DFT results

With CCSD(T) embedded in RPA+, we obtain for titanium interstitial migration in diamond-cubic carbon (q = 0) a migration barrier (in all three dimensions) of 1.55 eV.
Calculations on Pt₄B (011̄2) (#166) (top layer 2 Pt, then Pt₂B) with DFT-r2SCAN yield a surface energy of 1.65 J/m².
Calculations on electron self-trapping in rubidium lithium molybdate (#9) with DFT-r2SCAN yield a trapping energy of 1.07 eV, a level below conduction band of 2.31 eV, a distortion energy of 1.24 eV and a hopping barrier of 0.42 eV.
With DFT-r2SCAN, we obtain for a dilute Cu solute in Ti7SiN8 (Fm-3m) (remark: it replaces Si; with a chemical potential of 0.0 eV for the replaced atom) a heat of solution from its element of -0.13 eV.